Computed values

At the HSE06 hybrid DFT level, K₃CoFe₃O₈ [P1] shows a density of 3.06 g/cm³.

At the r2SCAN+rVV10 level, Ti₃AuSb₅ [P4/mbm] (remark: the magnetic order is undecided) shows a magnetic moment of 0.00 μ_B/atom.